Simulation summary

1. triclinic C$_{36}$H$_{30}$N$_4$ in P$\bar{1}$: r2SCAN+rVV10 mean Bader charge on carbon atoms 0.11 e, mean Bader charge on hydrogen atoms 0.04 e, mean Bader charge on nitrogen atoms -1.22 e
2. ScPd2Sb in Pmmn: r2SCAN mean Bader charge on scandium atoms 1.61 e, mean Bader charge on palladium atoms -0.68 e, mean Bader charge on antimony atoms -0.24 e
3. tetragonal PdNiNb$_2$ in P4/mmm: r2SCAN mean Bader charge on niobium atoms 0.84 e, mean Bader charge on nickel atoms -0.81 e, mean Bader charge on palladium atoms -0.87 e
4. tetragonal Ga$_3$ZnPt$_{12}$ in P4/mmm: r2SCAN mean Bader charge on platinum atoms -0.32 e, mean Bader charge on zinc atoms 0.81 e, mean Bader charge on gallium atoms 1.00 e